First-principles data

r2SCAN gives a (103)-oriented surface of NaLi₆Au₅ (Immm) an E_surf of 0.64 J/m².
r2SCAN predicts that the (101) surface of ZrCoNi (Imma) has an E_surf of 2.23 J/m².
r2SCAN predicts that Zr2Co2Pb (P4/mbm) has a magnetization M of 0.00 μB/atom.
r2SCAN gives Sr2PO3N (Pnma) a mass density of 4.57 g/cc, an E_hull (compound itself excluded from the hull) of -46 meV per atom and a cohesive energy Ec of 5.53 eV per atom.
r2SCAN gives a (100)-oriented surface of Ti₃AgN (Pm3̄m) a r²SCAN adsorption energy of F of -2.637 eV.
r2SCAN predicts that rock-salt MgS (element: S) has an average screening-induced shift of the sulfur 2p3/2 level of 1.07 eV.
r2SCAN gives Ba₄CaTi₅O₁₅ (P4/mmm) an enthalpy of formation of -3.39 eV per atom.
r2SCAN gives K2NiF4-type Rb₂MgF₄ (I4/mmm) a mass density of 3.98 g/cc, an E_hull (compound itself excluded from the hull) of -9 meV per atom and a cohesive energy Ec of 4.33 eV per atom.
r²SCAN+rVV10 gives a neutral S vacancy in Pb9As4S15 (R3m) a change in net magnetic moment per vacancy of 0.00 μB.
HSE06 predicts that Ba₂TmInSe₅ (Cmc2₁) (remark: 4f levels left out) has a calculated Eg (direct) of 2.08 eV.
r2SCAN predicts that V4Ru5Zn (R-3m) (remark: the magnetic order is undecided) has a maximum local moment m_max of 0.48 μB, a magnetization of 0.10 T, an abs(P(EF)) of 52 % and a min(E_non-FM) − EFM of 4 meV per magnetic atom.
r²SCAN+rVV10 predicts that Ca₂CdTe₃ (Cc) has a B0 of 31 GPa.
r2SCAN predicts that NiPtSn₄ (P4/mmm) has a mass density of 9.40 g/cc, an E_hull (compound itself excluded from the hull) of 19 meV per atom, a cohesive energy Ec of 4.17 eV per atom and a N(EF) of 0.33 per eV per atom.
the study of a defect (r²SCAN, against HSE06's band edges) gives the point defect Fe(Si) in 3C-SiC (F4̄3m) an E_f(defect) at EF = (EV + EC)/2 for the most favorable chemical potentials of 3.25 eV.
r²SCAN+U predicts that a (001)-oriented surface of layered perovskite Sr₂TiO₄ has a ΔE_H* (anion site) of 0.54 eV.
r2SCAN gives the (031) surface of La3AuO (Pnma) an E_surf of 0.88 J/m².
r²SCAN+rVV10 predicts that Cs₃Hg₂MnCl₉ (P3̄m1) has a maximum local moment m_max of 4.36 μB, a magnetization of 0.00 T and a min(E_non-FM) − EFM of -20 meV per magnetic atom.
r2SCAN gives FeNi₅Al₂ (Pbam) a Wulff shape elongation of 1, a flatness of the equilibrium crystal habit of 1, a percentage area of the main crystallographic form in the equilibrium habit of 37 %, a weighted surface energy γ̄ (Wulff shape) of 2.19 J/m², a formation energy of a 5-nanometer particle of -0.196 eV per atom and a Wadell sphericity of the Wulff polyhedron of 0.92.
r²SCAN+rVV10 predicts that SiTeS (P2₁/c) has a vacuum potential step across an isolated monolayer of 0.00 eV.
r2SCAN gives Zr₂NbAlB₈ (P6/mmm) a magnetization M of 0.00 μB/atom.
r²SCAN+rVV10 gives Ca2P6O17 (P21) a self-trapped hole level depth of 2.80 eV and an EST (hole) of 1.253 eV.
r2SCAN predicts that a (120)-oriented surface of ScFe₄Si₂ (Pnnm) has an E_surf of 2.16 J/m².
r²SCAN+U+rVV10 predicts that Mn₇As₁₀O₁₈Cl₈ (P1̄) has an atomic volume of 17.1 A^3/atom.
r2SCAN gives Hg₂Ge₂As₃P (C2) an enthalpy of formation of 0.00 eV per atom.
r2SCAN gives a (101)-oriented surface of PdPt₃₁S₃₂ (Immm) (remark: may be polar) an E_surf of 1.10 J/m².
r2SCAN gives a (112)-oriented surface of Sr₂Rh₂Zn (Immm) an E_surf of 0.89 J/m².
r2SCAN gives a neutral N vacancy in Sr3Ge2N2 (P21/m) (N-rich) an E_form of 1.52 eV.
HSE06+D3 gives In2SnSe (I-42d) a calculated VBM–CBM gap of 0.30 eV.
r2SCAN predicts that Sc₆VO₁₂ (R3̄) has a mass density of 4.06 g/cc, an E_hull (compound itself excluded from the hull) of 100 meV per atom, a cohesive energy Ec of 6.74 eV per atom and a N(EF) of 0.43 per eV per atom.
r²SCAN+rVV10 predicts that a (110)-oriented surface of Fe₅Ni (Cmmm) has a WF of 3.89 eV.
PBEsol predicts that the (131) surface of ThGe2 (Cmmm) has an E_surf of 1.20 J/m².
r²SCAN+rVV10 predicts that PdTe (P4₂/m) (remark: with most of the surface rearranged) has a Wulff shape elongation of 1, a flatness of the equilibrium crystal habit of 1.04, a percentage area of the main crystallographic form in the equilibrium habit of 36 %, a weighted surface energy γ̄ (Wulff shape) of 0.68 J/m², a formation energy of a 5-nanometer particle of -0.173 eV per atom and a Wadell sphericity of the Wulff polyhedron of 0.97.